Q: What does WC give for the zinc-blende AlN (110) surface (14.0 Å film)?
A: The surface energy γ is 2.4 J m⁻².

Task: estimate the r2SCAN+rVV10 result for MgZnCd2O4 (space group Cmc21).
Answer: hole effective mass (harmonic mean over directions) 0.640 m_e

Task: estimate the PBE+D3(BJ) result for a freestanding sheet of ordered InSe0.5S0.5 (space group P3m1) (4 layers).
Answer: average distance from each atom to its closest neighbor 2.598 Å, thickness excluding van der Waals radii 29.69 Å and avg. interlayer spacing 8.107 Å

Q: What does PBEsol give for Cd2Zn2SSe3 (space group Pm)?
A: The formation energy per atom is -0.6 eV per atom.

Task: estimate the r2SCAN result for the AgCu2Sn (11-20) surface (space group P-6m2) (4.1 Å film).
Answer: density of states N(E) averaged over approximately E_F ± 0.2 eV 0.349 states/eV per atom

Q: What does PET-OMat-S (machine-learned potential) give for the RbMnTe2 (100) surface (space group I-4m2) (6.5 Å film)?
A: The surface energy γ is 0.3 J m⁻².

Task: estimate the PBEsol result for a neutral Al-on-Ga antisite in InGaAl2O6 (space group R3) (40-atom cell).
Answer: calculated maximum gap around the Fermi energy 3.209 eV and calculated energy of the lowest unoccupied state relative to the highest occupied state 3.209 eV

Q: What does r2SCAN give for O_N in ordered Hf0.5Zr0.5N (space group P-6m2) (under -1.2% of biaxial strain in the (0001) plane, 12.5% O)?
A: The density of states N(E) averaged over approximately E_F ± 0.4 eV is 0.272 states/eV per atom.

Q: What does PBEsol give for Al3Co (space group Pm-3m)?
A: The cell volume per atom is 13 A^3/atom.

Task: estimate the r2SCAN result for the SiO2 (010) surface (space group Cc) (8.7 Å film).
Answer: surface energy γ 2.0 J m⁻²
When SiO2 (amorphous) is measured, the mean surface energy is 0.259 J/m² (296 K, surface enthalpy, dried precipitated silica gel, heat of solution calorimetry).

Q: What does LDA give for the (110) surface of Li2ClF (space group P4/mmm) (16.5 Å film)?
A: The calculated lowest direct band-gap energy E_dir is 6.406 eV.

Task: estimate the LAK result for the LuScP2 (110) surface (space group P4/mmm) (10.9 Å film) (remark: doubtful: it includes the strain energy of another functional's geometry).
Answer: surface energy γ 0.7 J m⁻²

Q: What does PBE give for the (110) surface of zinc-blende GaSb (space group F-43m) (13.2 Å film)?
A: The conduction band minimum below the vacuum level is 4.1 eV.
Experimentally, it has an electron affinity of 4.06 eV (single crystal, (110) face, photoelectric threshold minus gap).

Task: estimate the r2SCAN result for the (10-10) surface of ZrV2N3 (space group P-3m1) (7.8 Å film).
Answer: average distance from each atom to its closest neighbor 1.978 Å, extent of the slab's atomic coordinates along the surface normal 6.705 Å and shortest interatomic distance 1.857 Å

Q: What does PBE give for the (110) surface of Cd2V2O7 (space group C2/m) (5.5 Å film)?
A: The average distance from each atom to its closest neighbor is 1.810 Å, the extent of the slab's atomic coordinates along the surface normal is 4.398 Å and the shortest interatomic distance is 1.704 Å.

Q: What does PET-OMat-S (machine-learned potential) give for TaW2Mo2N5 (space group P-6m2)?
A: The formation energy per atom is -0.5 eV per atom.

Task: estimate the LDA result for neutral V_Zn (site 5 of 5) in ZnS (space group Cm) (30-atom cell, Zn-rich) (remark: doubtful: it includes the strain energy of another functional's geometry).
Answer: E_form 4.5 eV

Q: What does PBE give for the InAl2NP2 (11-20) surface (space group P3m1) (7.5 Å film)?
A: The E_vac − E_VBM is 5.3 eV.

Task: estimate the r2SCAN+rVV10 result for neutral Hf_Ti in HfTi2Si3C6 (space group P31m) (36-atom cell).
Answer: calculated maximum gap around the Fermi energy 1.317 eV and calculated energy of the lowest unoccupied state relative to the highest occupied state 1.317 eV

Q: What does LDA give for CaF2-type NiSi2?
A: The density of states N(E) averaged over approximately E_F ± 0.2 eV is 0.293 states/eV per atom and the average electron speed at the Fermi level is 6.857 10⁵ m/s.

Q: What does PET-MAD-S 1.6 (machine-learned potential) give for Ge_P (site 1 of 5) in Ga6P5As (space group P3m1) (1 in 15)?
A: The substitutional energy is 1.6 eV.

Task: estimate the PET-OMat-S (machine-learned potential) result for the (11-20) surface of PbSiGe2 (space group R3m) (4.2 Å film).
Answer: surface energy γ 0.5 J m⁻²

Task: estimate the HSEsol result for the ordered Hf0.5Ti0.5O2 (010) surface (space group Pc) (14.8 Å film).
Answer: E_vac − E_VBM 8.4 eV

Task: estimate the PBE result for the AuCdSb (110) surface (space group F-43m) (11.8 Å film).
Answer: average distance from each atom to its closest neighbor 2.843 Å, extent of the slab's atomic coordinates along the surface normal 9.682 Å and shortest interatomic distance 2.777 Å